{"formula": "AlCu2Ca(10-10) slab", "sg": "P63/mmc, No. 194", "case": "7.3 Å film", "xc": "HSE06", "calculated bandgap [eV]": 0.00}
{"formula": "CdSiN2", "sg": "Pna21, No. 33", "case": "phosphorus dopant on a nitrogen site (P_N) (site 2 of 2), 1 in 16", "xc": "HSE06", "calculated maximum gap around the Fermi energy [eV]": 2.122, "calculated energy of the lowest unoccupied state relative to the highest occupied state [eV]": 2.122}
{"formula": "MgYPd2", "sg": "P4/mmm", "case": "(110) surface, 4.8 Å film", "xc": "r2SCAN", "average nearest-neighbor distance [Å]": 2.677, "film thickness (nucleus to nucleus) [Å]": 2.634, "minimum atomic pair distance r_min [Å]": 2.626}
{"formula": "Al4Nb2La", "sg": "I4/mmm, No. 139", "case": "neutral niobium vacancy (V_Nb), 28-atom cell, from the pure elements", "xc": "PET-OMat-S (machine-learned potential)", "E_f [eV]": 2.44}
{"formula": "Nb3CrAl2C2", "sg": "P3m1", "case": "neutral Al vacancy (12-fold site), 32-atom cell", "xc": "HSE12", "density of states within about 0.4 eV of the Fermi energy [states/eV per atom]": 0.316}
{"formula": "Pd13Fe3", "sg": "Amm2, No. 38", "case": "neutral palladium vacancy (V_Pd) (site 4 of 7), 32-atom cell", "xc": "r2SCAN", "mean radial displacement of the defect's first coordination shell (positive outward) [Å]": -0.040, "largest displacement of a host atom [Å]": 0.115}
{"formula": "ZrScTe", "sg": "P4/nmm, No. 129", "xc": "PET-OMat-S (machine-learned potential)", "mean atomic volume [Å³ per atom]": 23.0}
{"formula": "BaCaZnS3", "sg": "Cmcm", "case": "neutral Ca interstitial, 36-atom cell", "xc": "HSE06", "remark": "doubtful", "total magnetization of the cell [μ_B]": 0.250, "max. atomic spin moment ms [μ_B]": 0.025}